Simulation summary

At the DFT-PBEsol level, Lu2Hf3N6 in C2/m shows a bulk modulus of 191 GPa.
According to r2SCAN+rVV10, Mg2ScSbN4 in P2/c has a bulk modulus of 179 GPa.
At the DFT-r2SCAN level, LaAgSe in Pnma shows a bulk modulus of 47 GPa.
At the r2SCAN+rVV10 level, IrN4F2 in I41/a shows a bulk modulus of 15 GPa.
At the DFT-r2SCAN level, BiRh2Te3 in P21 shows a bulk modulus of 101 GPa.
According to r2SCAN+rVV10, ZnVO3F in C2/m has a bulk modulus of 69 GPa.
At the DFT-r2SCAN level, CdIn3GeN5 in P21 shows a bulk modulus of 146 GPa.
According to DFT-r2SCAN, YZrGa4 in I-4m2 has a bulk modulus of 83 GPa.
According to r2SCAN+U, NaTl2CrF6 in Fm-3m has a bulk modulus of 52 GPa.
According to r2SCAN+rVV10, Al3AsP2 in Cmc21 has a bulk modulus of 87 GPa.
According to DFT-r2SCAN, Sc2NiGa in Fm-3m has a bulk modulus of 101 GPa.
At the r2SCAN+rVV10 level, α-CdSO4 in Pmn21 shows a bulk modulus of 80 GPa.